DFT results

Task: estimate the vdW-DF-C09 result for NbReS2Te2 (space group P-6m2).
Answer: average DOS within approximately ±0.2 eV of the Fermi level 0.974 states/eV per atom

Q: What does rSCAN give for half-Heusler FeSbTi (remark: doubtful)?
A: The average DOS within approximately ±0.2 eV of the Fermi level is 0.448 states/eV per atom, the mean carrier speed at the Fermi energy is 3.700 10⁵ m/s, the electron spin polarization in an energy window around EF is -83.89 % and the maximum local spin moment is 1.994 Bohr magnetons.

Q: What does DFT-r2SCAN give for tetragonal C2La?
A: The average DOS within approximately ±0.2 eV of the Fermi level is 0.328 states/eV per atom and the mean carrier speed at the Fermi energy is 7.528 10⁵ m/s.

Q: What does PW91 give for RuAgCu (space group P3m1)?
A: The average DOS within approximately ±0.2 eV of the Fermi level is 0.927 states/eV per atom.

Q: What does WC give for fluorite-type AuGa2?
A: The average DOS within approximately ±0.2 eV of the Fermi level is 0.312 states/eV per atom and the mean carrier speed at the Fermi energy is 11.23 10⁵ m/s.

Task: estimate the DFT (LDA) result for a 2D sheet of ReS3SeW.
Answer: average DOS within approximately ±0.2 eV of the Fermi level 0.477 states/eV per atom

Task: estimate the GFN1-xTB (tight binding) result for ordered W0.5Mo0.5S3 (space group Amm2) (remark: doubtful: it relaxed to a cell whose proportions differ from the given one's by over 8%).
Answer: average DOS within approximately ±0.2 eV of the Fermi level 0.168 states/eV per atom

Task: estimate the DFT (LDA) result for WC-type NNb (space group P-6m2).
Answer: average DOS within approximately ±0.2 eV of the Fermi level 0.124 states/eV per atom

Q: What does DFT-r2SCAN give for SrBaRu2O6 (space group Fm-3m) (at 8 GPa) (remark: doubtful)?
A: The average DOS within approximately ±0.2 eV of the Fermi level is 0.267 states/eV per atom.

Task: estimate the DFT-r2SCAN result for C4GePb5 (space group R3m) (at 1.5 GPa).
Answer: average DOS within approximately ±0.2 eV of the Fermi level 0.180 states/eV per atom

Q: What does DFT-PBEsol give for the barium tin niobium oxide Ba2SnNbO6 (space group P4/mmm) (remark: doubtful)?
A: The average DOS within approximately ±0.2 eV of the Fermi level is 0.248 states/eV per atom.

Q: What does vdW-DF-cx give for a 2D sheet of S2TaTe2W?
A: The average DOS within approximately ±0.2 eV of the Fermi level is 0.599 states/eV per atom.

Q: What does DFT-PBEsol give for Pt2Si (space group P63/mmc)?
A: The average DOS within approximately ±0.2 eV of the Fermi level is 0.413 states/eV per atom.

Q: What does vdW-DF-C09 give for the nickel gallium arsenide Ni2GaAs (space group Pmc2_1) (+1.5% shear strain between [010] and [001])?
A: The average DOS within approximately ±0.2 eV of the Fermi level is 0.380 states/eV per atom.

Task: estimate the optB86b-vdW result for a 2D sheet of ReS2Se2Sn.
Answer: average DOS within approximately ±0.2 eV of the Fermi level 0.224 states/eV per atom

Task: estimate the DFT (LDA) result for intermetallic YGa2 (space group P6/mmm).
Answer: average DOS within approximately ±0.2 eV of the Fermi level 0.403 states/eV per atom and mean carrier speed at the Fermi energy 6.409 10⁵ m/s

Task: estimate the LDA (VWN) result for ordered Ta0.25Nb0.75C (space group Cmmm).
Answer: average DOS within approximately ±0.2 eV of the Fermi level 0.349 states/eV per atom

Task: estimate the PBE+D3(BJ) result for Pt3Se2Te4 (space group C2/m) (C2/m order with 44% unlike pairs).
Answer: average DOS within approximately ±0.2 eV of the Fermi level 0.352 states/eV per atom and energy relative to the ordered Cm structure -5.517 meV/atom

Task: estimate the DFT-PBEsol result for a 2D sheet of vanadium sulfide VS2.
Answer: average DOS within approximately ±0.2 eV of the Fermi level 0.766 states/eV per atom and in-plane ⟨Y2D⟩ 98.21 N/m

Task: estimate the DFT-PBEsol result for AuGaSTe (space group Fmmm).
Answer: average DOS within approximately ±0.2 eV of the Fermi level 0.605 states/eV per atom

Task: estimate the DFT-PBE result for GePd6Si2 (space group P-6) (-1.5% uniaxial strain along [0001]).
Answer: average DOS within approximately ±0.2 eV of the Fermi level 0.220 states/eV per atom, ΔE vs. the undeformed cell 0.729 meV/atom and uniaxial normal stress (compression negative) -0.930 GPa

Q: What does DFT-PBE give for ordered Sn0.5Ge0.5 (space group Imm2) (+2% biaxial strain in the (010) plane) (remark: doubtful)?
A: The average DOS within approximately ±0.2 eV of the Fermi level is 0.149 states/eV per atom.

Task: estimate the DFT-PBE result for AlCaHfO6Sr (space group F-43m) (-3% biaxial strain in the (001) plane).
Answer: average DOS within approximately ±0.2 eV of the Fermi level 0.443 states/eV per atom, ΔE vs. the undeformed cell 24.73 meV/atom and average in-plane normal stress (+ tensile, − compressive) -11.11 GPa

Q: What does DFT-PBE give for cubic CNb?
A: The average DOS within approximately ±0.2 eV of the Fermi level is 0.362 states/eV per atom and the mean carrier speed at the Fermi energy is 8.192 10⁵ m/s.